Simulation summary

[transition-state theory on HSE06-D3(BJ)//r²SCAN+rVV10] β-Si3N4(0001) functionalized with Si-H (6.0 nm⁻²) and NH (6.0 nm⁻²), reaction Si-H* + HfCp(NMe2)3 → Si-NMe2* + HfH(C5H5)(NMe2)2 (HfCp(NMe2)3 = (cyclopentadienyl)tris(dimethylamido)hafnium), 1.50 nm² supercell, gas pressure 10 Pa (remark: r2SCAN+rVV10 missed its lab check on sticking probabilities; with estimated vibrations): log10 of the first-order rate constant for reaction of the adsorbed species, in s⁻¹, at 250 °C = -6.7
[r²SCAN+rVV10] Si0.5Ge0.5(100)(2×1) at 1 ML H coverage (one H on each dimer atom), RuO4 adsorbed, supercell area of 1.22 nm² (remark: a lower, reacted state exists; one random arrangement of the alloy): nearest-neighbor distance from the molecule's O to surface Ge = 2.86 Å
[transition-state theory on optB88-vdW//r²SCAN+rVV10] amorphous HfO2 with 6.7 OH per nm², HfCl4 adsorbed on a full inhibitor layer of 1,2-ethanedithiol (bound by ethanedithiol + OH* → C2H5S2* + H2O; 3.3 per nm²), 1.19 nm² cell, gas at 10 Pa (remark: not checked against measurements; one patch of a glass that a learned potential made; with estimated vibrations): log10(θ) at adsorption-desorption equilibrium for the intact molecule, 250 °C, reactions ignored = -2.6
[transition-state theory on HSE06-D3(BJ)//r²SCAN+rVV10] a-Si2N2O surface with 1.7 NH2 nm⁻², 3.4 OH nm⁻² and 3.4 NH nm⁻², reaction N-H* + Hf(NMe2)4 → N-Hf(NMe2)3* + HNMe2 (Hf(NMe2)4 = tetrakis(dimethylamido)hafnium) at a full inhibitor layer of (dimethylamino)trimethylsilane (bound by SiMe3(NMe2) + H* → SiC3H9* + C2H7N; 2.5 per nm²), 1.18 nm² supercell, gas pressure 10 Pa (remark: not checked against measurements; its edge-sharing tetrahedra may be unusually reactive; one patch of a glass that a learned potential made; the slab has a lower form; with estimated vibrations): Arrhenius activation energy of the surface reaction starting from the adsorbed state at 250 °C = 2.23 eV, log10 of the first-order rate constant for reaction of the adsorbed species, in s⁻¹, at 250 °C = -15.5, log10 of the reverse rate constant in s⁻¹ at 250 °C = 9.0, log10 of the probability of reaction per gas-surface collision at 250 °C = -28.8
[transition-state theory on optB88-vdW//r²SCAN+rVV10] Ru(0001) at full monolayer H* coverage on fcc sites, reaction HfCp(NMe2)3 → Hf(C5H5)(NMe2)2* + NMe2* (HfCp(NMe2)3 = (cyclopentadienyl)tris(dimethylamido)hafnium), 1.01 nm² supercell, gas pressure 10 Pa (remark: r2SCAN+rVV10 missed its lab check on sticking probabilities; a lower, reacted state exists; an approximate top, which may be no true saddle; another reaction may be faster; crowded by its periodic images; with estimated vibrations): log10 of the first-order rate constant for reaction of the adsorbed species, in s⁻¹, at 250 °C = -1.1
[optB88-vdW//r²SCAN+rVV10] a-Al2O3 slab with 7.2 surface OH per nm², (cyclopentadienyl)indium adsorbed on a full inhibitor layer of aniline (bound by aniline + OH* → C6H6N* + H2O; 4.5 per nm²), less one molecule per cell,, supercell area of 1.11 nm² (remark: not checked against measurements; one patch of a glass that a learned potential made; the slab has a lower form): ΔE_ads for the molecularly adsorbed state (negative = stable) = -0.55 eV
[optB88-vdW//r²SCAN+rVV10] amorphous WO3 with 4.1 OH per nm² (a model of tungsten's native oxide), reaction O-H* + MoCl5 → O-MoCl4* + HCl at a full inhibitor layer of trimethoxy(propyl)silane (bound by Si(nPr)(OMe)3 + H* → SiC5H13O2* + CH4O; 2.0 per nm²), less one molecule per cell,, 1.46 nm² cell (remark: not checked against measurements; one patch of a glass that a learned potential made): ΔE_rxn (separated reactants → separated products) = -0.36 eV
[transition-state theory on r²SCAN+rVV10] hydroxylated wurtzite ZnO(0001), with 5.6 bridging OH per nm², MoO2Cl2 adsorbed on a full inhibitor layer of (dimethylamino)trimethylsilane (bound by SiMe3(NMe2) + H* → SiC3H9* + C2H7N; 2.8 per nm²), 1.44 nm² cell, gas at 10 Pa (remark: not checked against measurements; the polar slab has an unscreened field; with estimated vibrations): log10(θ) at adsorption-desorption equilibrium for the intact molecule, 400 °C, reactions ignored = -11.3